Al3InP4 (P-4m2) | DD-RSH-CAM | computed maximum gap around the Fermi energy: 2.347 eV | computed HOMO-LUMO gap: 2.347 eV
BiAuRb2 (Cmcm), Mg replacing Au, 12.5% Mg-doped | r2SCAN+D3(BJ)-ATM | computed maximum gap around the Fermi energy: 0.957 eV | computed HOMO-LUMO gap: 0.000 eV
Mo3WS4Se4 (Pmm2), neutral Se-site vacancy (next to 2 Mo and 1 W), 24-atom supercell | r2SCAN+rVV10 | computed maximum gap around the Fermi energy: 0.353 eV | computed HOMO-LUMO gap: 0.353 eV
γ-MoCuO4, In replacing Cu (site 2 of 3), site fraction 1/6 | GGA-PBEsol (remark: doubtful: two programs disagree under PBEsol) | computed maximum gap around the Fermi energy: 0.668 eV
In2PAs (I212121) | HSE | computed maximum gap around the Fermi energy: 0.843 eV | computed HOMO-LUMO gap: 0.843 eV
La2Zr2O7 (Fd-3m), Ge substituting for O (next to 4 La), 1 in 28 | DD-RSH-CAM | computed maximum gap around the Fermi energy: 3.200 eV | computed HOMO-LUMO gap: 2.977 eV
monoclinic As2Se3 (P21/c) | HSE06+SOC | computed maximum gap around the Fermi energy: 2.079 eV | computed HOMO-LUMO gap: 2.079 eV [expt.: band gap = 2.1 eV (crystalline)]
Zn2Sn2PSb3 (C2), In substituting for Zn, 1 in 8 | HSE | computed maximum gap around the Fermi energy: 0.352 eV | computed HOMO-LUMO gap: 0.000 eV